Calculated properties

Formula & Symmetry & Method & Absorption of a small sphere in water (400 to 700 nm) [μm²/μm³] & Absorption of a small sphere in water (700 to 1350 nm) [μm²/μm³] \\
\hline
tetragonal ordered Sr$_{0.8}$Ca$_{0.2}$Mg & #123 & DFT-r2SCAN & 35 & 9.7 \\
tetragonal In$_{3}$AgTi$_{4}$ & #139 & DFT-r2SCAN & 16 & 5.2 \\
tetragonal Al$_{2}$CuIr$_{2}$CrZr$_{2}$ & #115 & DFT-r2SCAN & 9.9 & 3.6 \\
cubic ZnCuMgY & #216 & DFT-r2SCAN & 20 & 5.8 \\
tetragonal MnRh$_{2}$Si & #123 & DFT-r2SCAN & 13 & 6.0 \\
monoclinic Au$_{6}$CuPd$_{2}$ & #12 & DFT-r2SCAN & 23 & 4.2 \\
orthorhombic ZnAgSr$_{2}$ & #38 & DFT-r2SCAN & 42 & 5.4 \\
tetragonal RhMoNb$_{2}$ & #123 & DFT-r2SCAN & 9.9 & 2.8 \\
hexagonal GaAgY & #187 & DFT-r2SCAN & 21 & 5.6 \\
monoclinic Sn$_{2}$CuRhLa & #11 & DFT-r2SCAN & 22 & 6.8 \\
hexagonal InAuZr$_{4}$N$_{2}$ & #187 & DFT-r2SCAN & 16 & 4.1 \\
tetragonal Ag$_{2}$Lu & #139 & DFT-r2SCAN & 19 & 8.1 \\
SrPd5P3 & Cmcm & DFT-r2SCAN & 22 & 5.8 \\
trigonal ordered Zr$_{0.5}$Ti$_{1.5}$CSb & #156 & DFT-r2SCAN & 16 & 5.5 \\
monoclinic LaSrBa$_{2}$Se$_{4}$ & #10 & r2SCAN+rVV10 & 1.4 & 20 \\
tetragonal PdCoSb & #129 & DFT-r2SCAN & 17 & 4.3 \\
hexagonal AlMgY & #194 & DFT-r2SCAN & 12 & 3.8 \\
monoclinic Al$_{2}$Ga$_{5}$Mg$_{4}$ & #10 & DFT-r2SCAN & 7.2 & 1.2 \\
Sc3CoAl5 & Amm2 & DFT-r2SCAN & 14 & 4.9 \\
cubic RuCoNbSc & #216 & DFT-r2SCAN & 8.8 & 4.6 \\
orthorhombic AlCuZr & #74 & DFT-r2SCAN & 19 & 4.9 \\
monoclinic In$_{4}$Ba$_{3}$Ge$_{2}$ & #12 & DFT-r2SCAN & 14 & 5.7 \\
monoclinic Sc$_{6}$SiS$_{5}$ & #12 & DFT-r2SCAN & 21 & 22 \\
orthorhombic Al$_{3}$CoY & #62 & DFT-r2SCAN & 14 & 7.6 \\